a-SiO$_{2}$ (F coverage: 4.1 nm⁻²), RuO4 adsorbed, 10 Pa gas pressure, 1.45 nm² cell / transition-state theory on optB88-vdW//r2SCAN+rVV10 (remark: not checked against measurements; one patch of a glass that a learned potential made; the slab has a lower form) / log10 of the equilibrium fractional coverage by the intact molecule, ignoring reactions (250 °C): -6.2